crystal & symmetry & case & functional & remark & defect formation enthalpy ΔHf [eV] \\
\hline
TaNb15 & #65 & neutral Nb vacancy defect (v(Nb)) (site 5 of 7), 32-atom cell, Nb-rich growth conditions & MACE-MPA-0 (machine-learned potential) & doubtful: it relaxed to a cell whose proportions differ from the given one's by over 8% & 2.69 \\
GaAlAs2 & #156 & neutral Al vacancy defect (v(Al)) (site 3 of 3), 36 atoms per supercell, pure elements as reference & PBEsol & - & 3.73 \\